Computed values

formula  space group  system  observed  functional  remark  result
bcc elemental iron  #229  -  shear modulus 82 GPa (polycrystal, electrolytic), Young's modulus 206 GPa (commercially pure), C11 230 GPa (bcc)  DFT (PBEsol)  -  density of states within about 0.2 eV of the Fermi level 0.938 states/eV per atom; mean Fermi velocity 4.126 10⁵ m/s; spin polarisation near the Fermi level 46.64 %; shear modulus (Hill average) 105.3 GPa; Young's modulus (Hill average) 273.9 GPa; elastic constant C11 329.8 GPa
titanous chloride  -  2D slab  -  DFT (PBE)  without LO-TO splitting  highest zone-center phonon 377 cm-1
B2 RuAl  Pm-3m  -  -  DFT (PBE)  -  density of states within about 0.2 eV of the Fermi level 0.811 states/eV per atom; mean Fermi velocity 5.463 10⁵ m/s
AlTiN$_2$  #160  -  -  DFT (PBE)  -  density of states within about 0.2 eV of the Fermi level 0.479 states/eV per atom; mean Fermi velocity 2.398 10⁵ m/s
wurtzite cadmium(II) selenide  -  +3% uniaxial deformation along [0001], cell otherwise fixed  -  LAK  -  energy relative to the unstrained cell 6.874 meV/atom; uniaxial stress, positive in tension 2.386 GPa
Zn$_9$Co$_2$K  #191  under 9 GPa  -  r2SCAN meta-GGA  -  calculated band gap 0.00 eV
Cu$_3$BeO$_4$  #8  -  -  MACE-MPA-0 (machine-learned potential)  without LO-TO splitting  highest zone-center phonon 634 cm-1
IrCoSi4  R-3m  -  -  DFT (PBE)  -  density 7.087 g/cm³; mean distance to the nearest neighbour 2.334 Å; lattice constant a 3.885 Å; lattice constant c 19.55 Å; mean distance from the Ir site to its 8 nearest neighbours 2.466 Å